DFT results

Crystal, Symmetry, Method, Result
Cu2PdF6, C2/c, r2SCAN, theoretical band gap 0.85 eV
monoclinic Na2H2P2O6·6H2O, C2/c, r2SCAN+rVV10, average volume of sodium atoms by Bader partitioning 8.1 Å³; average volume of hydrogen atoms by Bader partitioning 1.7 Å³; average volume of phosphorus atoms by Bader partitioning 5.7 Å³; average volume of oxygen atoms by Bader partitioning 17.9 Å³
monoclinic Br2C6F4, P21/c, r2SCAN+rVV10, ΔE_hull 286 meV per atom; cohesive energy 4.96 eV atom⁻¹; density 2.82 g/cm3
cubic AgFr2I6Sb, Fm-3m, r2SCAN+rVV10, dNN(Ag–I) 2.96 Å; dNN(Sb–I) 3.00 Å; dNN(Fr–I) 4.22 Å
monoclinic SSc2Se2, C2/m, r2SCAN, K/μ 1.43; longitudinal sound velocity 5.14 km/s; transverse acoustic velocity 3.10 km/s; average sound velocity 3.42 km/s; θ_Debye 358 K; lower limit of lattice thermal conductivity 0.78 W/m·K
orthorhombic BiV, Pmma, r2SCAN+rVV10, partial DOS of V 3d states at EF per eV and V atom 0.60; partial DOS of Bi 6s states at EF per eV and Bi atom 0.016; partial DOS of Bi 6p states at EF per eV and Bi atom 0.23
trigonal Ca10O24P6Te, P-3, r2SCAN, theoretical min. direct gap 3.95 eV; theoretical electronic band gap Eg with SOC included 3.75 eV
orthorhombic H3IrY, Cmcm, r2SCAN, DOS at EF with SOC 0.08 per eV per atom; spin-orbit-corrected cohesive energy E_coh 4.21 eV atom⁻¹
tetragonal AgGa5Ti4, P4/mmm, r2SCAN, n(Ti 3d) per atom summed over filled states 3.0; EF-referenced center of mass of the occupied Ti 3d partial DOS -1.52 eV; n(Ag 4d) per atom summed over filled states 9.7; EF-referenced center of mass of the occupied Ag 4d partial DOS -5.60 eV; n(Ga 4s) per atom summed over filled states 1.1; EF-referenced center of mass of the occupied Ga 4s partial DOS -7.02 eV
hexagonal AuGaPd, P-62m, r2SCAN, reflectance (λ = 450 nm) 61 %; reflectance (λ = 550 nm) 62 %; reflectance (λ = 633 nm) 60 %; reflectance (λ = 650 nm) 60 %
Mn3Co, P4/mmm, r2SCAN, dNN(Mn–Co) 2.57 Å; dNN(Mn–Mn) 2.57 Å
monoclinic Ag2S3Si, P21/c, r2SCAN, C44 15.4 GPa; C55 14.3 GPa; C66 14.8 GPa; C15 5.3 GPa; C25 4.0 GPa; C35 1.0 GPa
hexagonal Al3RuZr2, P63/mmc, r2SCAN, interband imaginary permittivity ε″ at 0.5 eV 50; interband imaginary permittivity ε″ at 0.75 eV 38; interband imaginary permittivity ε″ at 1 eV 35; interband imaginary permittivity ε″ at 1.25 eV 30; interband imaginary permittivity ε″ at 1.5 eV 34; interband imaginary permittivity ε″ at 2 eV 22
trigonal yttrium hypocarbide, P-3m1, r2SCAN+rVV10, optical absorption per unit volume of a small spherical particle in water between 400 and 700 nm 19 μm²/μm³; optical absorption per unit volume of a small spherical particle in water between 700 and 1350 nm 9.6 μm²/μm³
triclinic C4H7ONICl, P-1, r2SCAN+rVV10, electron effective mass m* 8.70 m₀
CuGa2Te4, P-42m, r2SCAN+rVV10, shear modulus of elasticity 17.2 GPa; Young's modulus 45.2 GPa; Poisson ratio (ν) 0.32; density 5.86 g/cm3; incompressibility K 41.2 GPa; universal anisotropy factor AU 0.71